Simulation summary

Be<sub>3</sub>LiNaO<sub>4</sub> [C2/m, No. 12]; DFT-r2SCAN; bulk modulus K: 90 GPa
orthorhombic indium molybdate; DFT-r2SCAN; net spin moment: 0.00 μB/atom
C40 tantalum digermanide, Al as a dilute alloying solute; DFT-r2SCAN; solution energy of Al on the Ta site: 2.02 eV; Ta-site substitutional solution enthalpy of Al at solute saturation: 2.29 eV; change in supercell volume on replacing one tantalum atom with aluminum: 2.3 Å^3; E<sub>b</sub>(Al_Ta–vacancy): 0.43 eV
Zn16GaZr18N36 [P3m1]; DFT-r2SCAN; volume per atom: 12.4 Å³/atom
SnAu<sub>2</sub>MgO<sub>4</sub> [C2/c, No. 15]; DFT-r2SCAN; volume per atom: 13.4 Å³/atom
ScLaBaO<sub>4</sub> [Pnma, No. 62]; a calculation of effective masses (r2SCAN on HSE06's structure, without spin-orbit coupling); splitting between the top two valence bands at the VBM: 0.07 eV
CdTl<sub>2</sub>O<sub>2</sub> [R-3m, No. 166]; HSEsol; volume per atom: 19.6 Å³/atom
IrRh<sub>5</sub>As<sub>3</sub> [Amm2, No. 38]; DFT-r2SCAN; modulus of rigidity: 49 GPa; elastic modulus (E): 136 GPa